{"formula": "TlNiInBr6", "sg": "P312", "xc": "r2SCAN+U+rVV10", "hole effective mass m_h* in the (001) plane [m_e]": 1.4, "c-axis hole effective mass [m_e]": 0.62}
{"formula": "C13H16N4OS", "sg": "P-1", "xc": "r2SCAN+rVV10", "a-axis electron effective mass [m_e]": 4.4}
{"formula": "YSc2Pd4Al", "sg": "R-3m", "xc": "r2SCAN", "Im ε_inter at ħω = 3 eV": 7.2, "Im ε_inter at ħω = 5 eV": 9.7}
{"formula": "SrCo3Si7", "sg": "R-3c", "xc": "r2SCAN", "optical reflectivity R at 450 nm [%]": 50, "optical reflectivity R at 550 nm [%]": 50, "optical reflectivity R at 633 nm [%]": 50, "optical reflectivity R at 650 nm [%]": 50}
{"formula": "Y2IrGeSi", "sg": "C2/m", "xc": "r2SCAN", "rigidity modulus [GPa]": 72.3, "E [GPa]": 178, "Poisson's ratio ν": 0.23, "crystal density [g/cm^3]": 7.82, "modulus of hydrostatic compression [GPa]": 110, "universal elastic anisotropy index": 0.14}
{"formula": "Ta2V3Mo3", "sg": "Immm", "xc": "r2SCAN", "electron occupation of the 5d subshell per tantalum atom": 4.1, "DOS-weighted average of E − E_F over occupied Ta 5d states [eV]": -1.96, "electron occupation of the 3d subshell per vanadium atom": 3.9, "DOS-weighted average of E − E_F over occupied V 3d states [eV]": -1.53, "electron occupation of the 4d subshell per molybdenum atom": 5.4, "DOS-weighted average of E − E_F over occupied Mo 4d states [eV]": -2.08}
{"formula": "Mg2PdPt9", "sg": "P4/mmm", "xc": "r2SCAN", "optical reflectivity R at 450 nm [%]": 63, "optical reflectivity R at 550 nm [%]": 71, "optical reflectivity R at 633 nm [%]": 72, "optical reflectivity R at 650 nm [%]": 72}
{"formula": "InSn2Bi", "sg": "P4/mmm", "xc": "r2SCAN+rVV10", "unscreened Drude ħω_p [eV]": 7.76, "minimum Drude plasma frequency over polarization directions [eV]": 7.45, "plasmonic FOM (−Re ε/Im ε) at 633 nm": 1.2, "opaque-surface solar absorptance α_sol [%]": 17, "daylight transmittance of a 10 nm film [%]": 11, "interband ε_2 averaged over 800–2500 nm": 59}
{"formula": "NdOsSi3", "sg": "I4mm", "xc": "r2SCAN", "ratio of absorption cross-section to particle volume for a small sphere suspended in water at wavelengths of 400 to 700 nm [μm²/μm³]": 12, "ratio of absorption cross-section to particle volume for a small sphere suspended in water at wavelengths of 700 to 1350 nm [μm²/μm³]": 4.1}
{"formula": "SrCaCuO2Br2", "sg": "I4mm", "xc": "r2SCAN+U+rVV10", "maximum integrated spin magnetization within an atomic sphere [μB]": 0.59}
{"formula": "TiTeSe4", "sg": "C2/m", "xc": "r2SCAN+rVV10", "electron effective mass along [010] [m_e]": 0.27, "effective electron mass at 8° to the c direction [m_e]": 1.7, "m_n* at 8° to the bc-plane normal [m_e]": 4.6}
{"formula": "Hf3CuZn2", "sg": "P4/mmm", "xc": "r2SCAN", "logarithmic derivative of the magnetic moment with respect to volume": 4.99, "modulus of hydrostatic compression [GPa]": 126}
{"formula": "La2Pd4AlGe3", "sg": "P-4m2", "xc": "r2SCAN", "remark": "metallic, and in good metals electrons carry most of the heat", "Pugh's ratio B/G": 3.04, "longitudinal elastic wave velocity (v_l) [km/s]": 4.54, "transverse speed of sound [km/s]": 2.17, "mean acoustic wave velocity [km/s]": 2.44, "Θ_D [K]": 270, "minimum lattice thermal conductivity [W/m-K]": 0.68}
{"formula": "Li2CuAs2", "sg": "C2/m", "xc": "r2SCAN", "heat of formation [eV atom⁻¹]": -0.48}
{"formula": "Co2Zn", "sg": "I4/mmm", "xc": "r2SCAN", "μ_Co [μB]": 1.91, "μ_Zn [μB]": -0.05}
{"formula": "Li6CeU2N6", "sg": "P-3", "xc": "r2SCAN", "net magnetic moment μ [Bohr magnetons per atom]": 0.27}
{"formula": "B2 FeRh", "sg": "Pm-3m", "xc": "r2SCAN", "elastic constant C11 [GPa]": 296, "elastic constant C12 [GPa]": 176, "elastic constant C44 [GPa]": 110}
{"formula": "ScRh4Ge6", "sg": "I-42m", "xc": "r2SCAN", "L*": 75, "a* value": -1, "b* coordinate in CIELAB colour space": 0.00, "C*_ab": 1}
{"formula": "spinel FeIn2S4", "xc": "r2SCAN", "heat of formation [eV atom⁻¹]": -0.69}
{"formula": "CsRb2K3F6", "sg": "C2/m", "xc": "r2SCAN shifted to the HSE06 gap", "lowest photon energy with direct absorption coefficient α_dir ≥ 1 μm⁻¹ [eV]": 7.91, "computed absorption threshold measured from the band-gap energy [eV]": 0.23, "lowest photon energy with direct absorption coefficient α_dir ≥ 10 μm⁻¹ [eV]": 8.76, "direct absorption coefficient at 589 nm [per μm]": 0.00, "η_max of an ideal 0.5 μm thick solar cell (direct transitions only) [%]": 0.0}
{"formula": "La4Mg3Ag", "sg": "P4/mmm", "xc": "r2SCAN", "volume per atom [Å3/atom]": 30.5}
{"formula": "TlSe-type InGaSe2", "xc": "HSE06", "computed energy band gap [eV]": 0.11}
{"formula": "Ta2Ni3Se8", "sg": "Pbam", "xc": "r2SCAN", "tantalum electric field gradient (V_zz) [×10²¹ V/m²]": -15.8, "quadrupole asymmetry parameter for tantalum": 0.24, "Ta NQCC (absolute value) [MHz]": 1213, "highest Ta NQR frequency [MHz]": 258}
{"formula": "La2MgIr3Ge4", "sg": "P-4m2", "case": "193Ir Mössbauer spectrum", "xc": "r2SCAN", "⟨δ⟩ relative to Ir metal [mm/s]": 0.31}
{"formula": "SrCaPd2", "sg": "P4/mmm", "xc": "r2SCAN", "resistivity × MFP, worst axis [×10⁻¹⁶ Ω m²]": 28.2}
{"formula": "Pt5AgSi", "sg": "P4/mmm", "xc": "r2SCAN", "density of states at the Fermi level [per eV per atom]": 0.73}
{"formula": "Sc2Mg2AuHgZn2", "sg": "P-4m2", "xc": "r2SCAN", "real part of the dielectric constant at a wavelength of 633 nm": -2.6, "imaginary part of the dielectric function at 633 nm": 11}
{"formula": "CuGa5", "sg": "P21/m", "xc": "r2SCAN", "volume per atom [Å3/atom]": 17.4}
{"formula": "Nb5Pd4As4", "sg": "I4/m", "xc": "r2SCAN", "arsenic electric field gradient (V_zz) [×10²¹ V/m²]": 3.01, "quadrupole asymmetry parameter for arsenic": 0.35, "As NQCC (absolute value) [MHz]": 22.6, "highest As NQR frequency [MHz]": 11.5}
{"formula": "Zr2PdGa", "sg": "Amm2", "xc": "r2SCAN", "remark": "metallic, and in good metals electrons carry most of the heat", "Pugh's ratio B/G": 2.84, "longitudinal elastic wave velocity (v_l) [km/s]": 4.96, "transverse speed of sound [km/s]": 2.43, "mean acoustic wave velocity [km/s]": 2.73, "Θ_D [K]": 304, "minimum lattice thermal conductivity [W/m-K]": 0.76}
{"formula": "Mg6Ga8Al", "sg": "R-3", "xc": "r2SCAN", "d_NN(Ga–Ga) [Å]": 2.63, "d_NN(Mg–Ga) [Å]": 2.76, "d_NN(Mg–Al) [Å]": 2.98}
{"formula": "CaNiCuSi2", "sg": "I-4m2", "xc": "r2SCAN", "ratio of absorption cross-section to particle volume for a small sphere suspended in water at wavelengths of 400 to 700 nm [μm²/μm³]": 24, "ratio of absorption cross-section to particle volume for a small sphere suspended in water at wavelengths of 700 to 1350 nm [μm²/μm³]": 6.6}